First-principles data

Q: What does harmonic transition-state theory on RPBE//rev-vdW-DF2 give for the reaction Mo(CH2CHCH2)Cp(CO)2* → Mo(CH2CHCH2)Cp(CO)* + CO* on Mo(110) precovered with 11.4 H per nm² (slab cell with a surface area of 1.75 nm²) (remark: the barrier may be far too high, as the top wasn't joined to the reactant; no saddle, as the path falls straight to the products; may be too fast, as any rise to the separated fragments isn't counted)?
A: The log10 of the reactive sticking coefficient at 300 °C, neglecting site blocking by the layer is -8.9.

Q: What does harmonic transition-state theory on RPBE//rev-vdW-DF2 give for the reaction N2H4* → NH2NH* + H* on Ru(0001) precovered with 5.9 O per nm² (1.02 nm² cell) (remark: any barrier to entering the layer is left out)?
A: The log10 of the reactive sticking coefficient at 300 °C, neglecting site blocking by the layer is -5.1.

Q: What does harmonic transition-state theory on optB88-vdW//rev-vdW-DF2 give for the reaction (CH3)2NNH2* → CH3N(CH2)NH2* + H* on Ir(111) precovered with 7.8 Cl per nm² (1.03 nm² cell) (remark: the same calculation in rev-vdW-DF2 missed its lab check on clean surfaces' barriers; the search may have missed a lower arrangement of the layer; any barrier to entering the layer is left out; may be too fast, as any rise to the separated fragments isn't counted)?
A: The log10 of the reactive sticking coefficient at 300 °C, neglecting site blocking by the layer is -2.1.